MnBa3N3 in #176
functional: PBEsol+DMFT
long-time d-shell moment in the paramagnet (maximum over sites): 1.307 Bohr magnetons
largest instantaneous d-shell magnetic moment: 2.091 Bohr magnetons

AgK2As in #63, point defect Mn(Ag), doped with 25% manganese
functional: PBEsol+DMFT
long-time d-shell moment in the paramagnet (maximum over sites): 4.190 Bohr magnetons
largest instantaneous d-shell magnetic moment: 4.258 Bohr magnetons

VSe in P63/mmc, Rh substituting for V, 1 in 18
functional: PBEsol+DMFT
remark: not the ground state
long-time d-shell moment in the paramagnet (maximum over sites): 2.929 Bohr magnetons
largest instantaneous d-shell magnetic moment: 3.086 Bohr magnetons

FeCoNi2 in P-3m1, (11-20) surface, 3.7 Å film
functional: PBEsol+DMFT
long-time d-shell moment in the paramagnet (maximum over sites): 2.745 Bohr magnetons
largest instantaneous d-shell magnetic moment: 2.892 Bohr magnetons

SrCuRhSb2 in P4/nmm, (100) surface, 4.5 Å film
functional: PBEsol+DMFT
long-time d-shell moment in the paramagnet (maximum over sites): 0.055 Bohr magnetons
largest instantaneous d-shell magnetic moment: 1.147 Bohr magnetons
effective mass enhancement: 1.041

Hf2ZrTiN4 in R-3m
functional: PBEsol+DMFT
long-time d-shell moment in the paramagnet (maximum over sites): 0.115 Bohr magnetons
largest instantaneous d-shell magnetic moment: 1.440 Bohr magnetons
effective mass enhancement: 1.099

GaVHfN in #164
functional: PBEsol+DMFT
long-time d-shell moment in the paramagnet (maximum over sites): 0.223 Bohr magnetons
largest instantaneous d-shell magnetic moment: 1.827 Bohr magnetons

V3SiC in #63, point defect N(C), 1 out of 6
functional: PBEsol+DMFT
long-time d-shell moment in the paramagnet (maximum over sites): 0.163 Bohr magnetons
largest instantaneous d-shell magnetic moment: 1.830 Bohr magnetons

MnScSi in #129
functional: PBEsol+DMFT
long-time d-shell moment in the paramagnet (maximum over sites): 1.852 Bohr magnetons
largest instantaneous d-shell magnetic moment: 2.557 Bohr magnetons

Ni2Rh5Ru in #139, point defect Os(Ru), 1 out of 4
functional: PBEsol+DMFT
long-time d-shell moment in the paramagnet (maximum over sites): 0.433 Bohr magnetons
largest instantaneous d-shell magnetic moment: 1.660 Bohr magnetons

Cr4SrSe8 in #166, point defect Ta(Cr) (site 1 of 2), 1 out of 8
functional: PBEsol+DMFT
long-time d-shell moment in the paramagnet (maximum over sites): 3.084 Bohr magnetons
largest instantaneous d-shell magnetic moment: 3.328 Bohr magnetons

monoclinic TaBiBa2O6, point defect Cr(Bi), 1 out of 4
functional: PBEsol+DMFT
long-time d-shell moment in the paramagnet (maximum over sites): 2.960 Bohr magnetons
largest instantaneous d-shell magnetic moment: 3.089 Bohr magnetons

α-GeSe in Pnma, Nb substituting for Ge, 12.5% Nb
functional: PBEsol+DMFT
long-time d-shell moment in the paramagnet (maximum over sites): 0.856 Bohr magnetons
largest instantaneous d-shell magnetic moment: 1.929 Bohr magnetons

Fe in P6/mmm, (11-20) surface, 7.6 Å film
functional: PBEsol+DMFT
long-time d-shell moment in the paramagnet (maximum over sites): 1.503 Bohr magnetons
largest instantaneous d-shell magnetic moment: 2.277 Bohr magnetons
effective mass enhancement: 2.768

ZnVAlO4 in Imma
functional: PBEsol+DMFT
long-time d-shell moment in the paramagnet (maximum over sites): 1.964 Bohr magnetons
largest instantaneous d-shell magnetic moment: 2.158 Bohr magnetons

VZr2Hf2S10 in #12, point defect Ga(Zr), 1 out of 4
functional: PBEsol+DMFT
long-time d-shell moment in the paramagnet (maximum over sites): 1.077 Bohr magnetons
largest instantaneous d-shell magnetic moment: 1.909 Bohr magnetons

RhIr2(001) surface in #71, thickness t = 4.0 Å
functional: PBEsol+DMFT
long-time d-shell moment in the paramagnet (maximum over sites): 0.253 Bohr magnetons
largest instantaneous d-shell magnetic moment: 1.298 Bohr magnetons
effective mass enhancement: 1.142

Sn2Co in #140
functional: PBEsol+DMFT
long-time d-shell moment in the paramagnet (maximum over sites): 0.180 Bohr magnetons
largest instantaneous d-shell magnetic moment: 1.393 Bohr magnetons
effective mass enhancement: 1.364

Al8Mn4Ca in #139, point defect Ni(Mn), doped with 12.5% nickel
functional: PBEsol+DMFT
long-time d-shell moment in the paramagnet (maximum over sites): 2.332 Bohr magnetons
largest instantaneous d-shell magnetic moment: 2.817 Bohr magnetons

CrMo3Ta2N6 in #12
functional: PBEsol+DMFT
long-time d-shell moment in the paramagnet (maximum over sites): 0.477 Bohr magnetons
largest instantaneous d-shell magnetic moment: 1.813 Bohr magnetons
effective mass enhancement: 1.260

CoFe11 in #187, point defect Ga(Fe) (site 1 of 6), doped with 9.09% gallium
functional: PBEsol+DMFT
long-time d-shell moment in the paramagnet (maximum over sites): 0.568 Bohr magnetons
largest instantaneous d-shell magnetic moment: 1.915 Bohr magnetons

Pt2SnVSe8 in #12, 2D sheet, 1 layer thick
functional: PBEsol+DMFT
long-time d-shell moment in the paramagnet (maximum over sites): 1.180 Bohr magnetons
largest instantaneous d-shell magnetic moment: 2.041 Bohr magnetons
effective mass enhancement: 1.845

Zr3Fe2Rh in P4/mmm, (110) surface, 9.0 Å film
functional: PBEsol+DMFT
long-time d-shell moment in the paramagnet (maximum over sites): 0.847 Bohr magnetons
largest instantaneous d-shell magnetic moment: 1.967 Bohr magnetons
effective mass enhancement: 1.653

CoIr3Ni3Ru5 in #44
functional: PBEsol+DMFT
long-time d-shell moment in the paramagnet (maximum over sites): 0.709 Bohr magnetons
largest instantaneous d-shell magnetic moment: 1.626 Bohr magnetons
effective mass enhancement: 1.431

NiPd2Tl in P4/mmm
functional: PBEsol+DMFT
long-time d-shell moment in the paramagnet (maximum over sites): 0.784 Bohr magnetons
largest instantaneous d-shell magnetic moment: 1.048 Bohr magnetons
effective mass enhancement: 6.058

RhIr2Cr(100) surface in #119, thickness t = 3.8 Å
functional: PBEsol+DMFT
long-time d-shell moment in the paramagnet (maximum over sites): 4.207 Bohr magnetons
largest instantaneous d-shell magnetic moment: 4.319 Bohr magnetons

ordered Zr0.2Ti0.8Fe(110) surface in #123, thickness t = 4.2 Å
functional: PBEsol+DMFT
long-time d-shell moment in the paramagnet (maximum over sites): 0.746 Bohr magnetons
largest instantaneous d-shell magnetic moment: 1.920 Bohr magnetons
effective mass enhancement: 1.689

half-Heusler SnCoTa
functional: PBEsol+DMFT
long-time d-shell moment in the paramagnet (maximum over sites): 0.000 Bohr magnetons
largest instantaneous d-shell magnetic moment: 1.379 Bohr magnetons

RuLiO3 in #167, point defect Mg(Li), 1 out of 8
functional: PBEsol+DMFT
long-time d-shell moment in the paramagnet (maximum over sites): 0.915 Bohr magnetons
largest instantaneous d-shell magnetic moment: 1.889 Bohr magnetons

RhLaPF(100) surface in #129, thickness t = 5.8 Å
functional: PBEsol+DMFT
long-time d-shell moment in the paramagnet (maximum over sites): 0.053 Bohr magnetons
largest instantaneous d-shell magnetic moment: 1.194 Bohr magnetons
effective mass enhancement: 1.026

In2CoSc3 in #123
functional: PBEsol+DMFT
long-time d-shell moment in the paramagnet (maximum over sites): 0.437 Bohr magnetons
largest instantaneous d-shell magnetic moment: 1.483 Bohr magnetons
effective mass enhancement: 1.272

InZnCo2Ir2Ti2 in #115, point defect Li(Zn), 1 out of 4
functional: PBEsol+DMFT
long-time d-shell moment in the paramagnet (maximum over sites): 0.455 Bohr magnetons
largest instantaneous d-shell magnetic moment: 1.561 Bohr magnetons